Simulation summary

We ran DFT-HSE06 on the $\mathrm{Sn_{Ga}}$ defect in IrPdCuGa (space group F$\bar{4}$3m, No. 216) (1 in every 8 substituted) and found that its average DOS within approximately ±0.4 eV of the Fermi level is 0.219 states/eV per atom.
When the $\mathrm{Pd_{Ni}}$ defect in PtNiCu$_{3}$ (space group C2, No. 5) (1 in every 7 substituted) is calculated with DFT-PBEsol, the average DOS within approximately ±0.4 eV of the Fermi level is 0.913 states/eV per atom.
When CrCo$_{3}$ (space group I4/mmm, No. 139) is calculated with DFT-r2SCAN, the total magnetic moment per atom is 1.21 Bohr magnetons per atom.
We ran PET-OMat-S (machine-learned potential) on SrPd$_{4}$Bi$_{2}$ (space group I4/mcm, No. 140) and found that its incompressibility is 80 GPa.